First-principles data

## Al2 Rb2 Sb3 [C2/m]
r2SCAN+rVV10 results
remark: metallic, and in good metals electrons carry most of the heat
Debye sound velocity: 1.92 km/s
longitudinal sound velocity along the fastest direction: 3.97 km/s
speed of the slowest acoustic mode in its slowest direction: 1.11 km/s
polycrystalline acoustic impedance: 13.3 MRayl
Cahill–Watson–Pohl κ_L,min at T = 300 K: 0.35 W/(m K)

## Zr32GeTe31 [Cm]
r²SCAN results
remark: metallic, and in good metals electrons carry most of the heat
Debye sound velocity: 2.85 km/s
longitudinal sound velocity along the fastest direction: 5.12 km/s
speed of the slowest acoustic mode in its slowest direction: 1.95 km/s
polycrystalline acoustic impedance: 33.9 MRayl
Cahill–Watson–Pohl κ_L,min at T = 300 K: 0.61 W/(m K)

## Al1 Mg8 O32 Sc15 [R-3m]
r²SCAN results
Debye sound velocity: 5.32 km/s
longitudinal sound velocity along the fastest direction: 9.09 km/s
speed of the slowest acoustic mode in its slowest direction: 4.09 km/s
polycrystalline acoustic impedance: 30.7 MRayl
Cahill–Watson–Pohl κ_L,min at T = 300 K: 1.43 W/(m K)

## NiTiTeO6 [P42nm]
r2SCAN+U results
Debye sound velocity: 4.52 km/s
longitudinal sound velocity along the fastest direction: 8.44 km/s
speed of the slowest acoustic mode in its slowest direction: 2.87 km/s
polycrystalline acoustic impedance: 43.1 MRayl
Cahill–Watson–Pohl κ_L,min at T = 300 K: 1.39 W/(m K)

## HfAs2 [Pnma]
r²SCAN results
remark: metallic, and in good metals electrons carry most of the heat
Debye sound velocity: 3.19 km/s
longitudinal sound velocity along the fastest direction: 5.15 km/s
speed of the slowest acoustic mode in its slowest direction: 2.56 km/s
polycrystalline acoustic impedance: 47.4 MRayl
Cahill–Watson–Pohl κ_L,min at T = 300 K: 0.77 W/(m K)

## MoAl4 [Cm]
r²SCAN results
remark: metallic, and in good metals electrons carry most of the heat
Debye sound velocity: 4.79 km/s
longitudinal sound velocity along the fastest direction: 8.01 km/s
speed of the slowest acoustic mode in its slowest direction: 3.76 km/s
polycrystalline acoustic impedance: 31.1 MRayl
Cahill–Watson–Pohl κ_L,min at T = 300 K: 1.15 W/(m K)

## Sr23CuSn4O32 [P2/m]
r²SCAN results
Debye sound velocity: 3.54 km/s
longitudinal sound velocity along the fastest direction: 5.94 km/s
speed of the slowest acoustic mode in its slowest direction: 2.81 km/s
polycrystalline acoustic impedance: 27.9 MRayl
Cahill–Watson–Pohl κ_L,min at T = 300 K: 0.89 W/(m K)

## Ba16 Mo8 O48 Sc7 Ti1 [Fmm2]
r2SCAN+U results
Debye sound velocity: 4.31 km/s
longitudinal sound velocity along the fastest direction: 6.89 km/s
speed of the slowest acoustic mode in its slowest direction: 3.74 km/s
polycrystalline acoustic impedance: 41.6 MRayl
Cahill–Watson–Pohl κ_L,min at T = 300 K: 1.16 W/(m K)